Computed values

Crystal	Space group	Theory	Result
TiSe2	Fd-3m	r²SCAN	nearest neighbours (Ti–Se) 2.56 Å
NaZnAlF6	P-31c	r²SCAN	nearest neighbours (Al–F) 1.81 Å; nearest neighbours (Zn–F) 2.03 Å; nearest neighbours (Na–F) 2.32 Å
monoclinic PdPtSbO6	C2/c	r²SCAN	nearest neighbours (Sb–O) 1.98 Å; nearest neighbours (Pt–O) 1.99 Å; nearest neighbours (Pd–O) 2.05 Å
orthorhombic Na5SbS4Br2	Amm2	r2SCAN+rVV10	nearest neighbours (Sb–S) 2.34 Å; nearest neighbours (Na–S) 2.71 Å; nearest neighbours (Na–Br) 2.76 Å
Cs2NiH6	Fm-3m	r²SCAN	nearest neighbours (Ni–H) 1.50 Å; nearest neighbours (Cs–H) 3.18 Å
orthorhombic CuPt2Te4	Cmmm	r2SCAN+rVV10	nearest neighbours (Cu–Te) 2.54 Å; nearest neighbours (Pt–Te) 2.64 Å
monoclinic RbCuTe	C2/m	r2SCAN+rVV10	nearest neighbours (Cu–Cu) 2.50 Å; nearest neighbours (Cu–Te) 2.57 Å; nearest neighbours (Rb–Cu) 3.25 Å
monoclinic TlAgScBr6	C2	r2SCAN+rVV10	nearest neighbours (Sc–Br) 2.58 Å; nearest neighbours (Ag–Br) 2.62 Å; nearest neighbours (Tl–Br) 3.16 Å
monoclinic C7H6HgI2N2	P21/c	r2SCAN+rVV10	nearest neighbours (N–H) 1.02 Å; nearest neighbours (C–H) 1.08 Å; nearest neighbours (C–N) 1.32 Å; nearest neighbours (Hg–N) 2.32 Å; nearest neighbours (Hg–I) 2.67 Å
monoclinic C8H14O4	P21/c	r2SCAN+rVV10	nearest neighbours (H–O) 1.02 Å; nearest neighbours (C–H) 1.09 Å; nearest neighbours (C–O) 1.23 Å
Cu4Au	C2/m	r²SCAN	nearest neighbours (Cu–Cu) 2.50 Å; nearest neighbours (Cu–Au) 2.63 Å
tetragonal YRh4Sn6	I-42m	r²SCAN	nearest neighbours (Rh–Sn) 2.58 Å; nearest neighbours (Y–Rh) 3.17 Å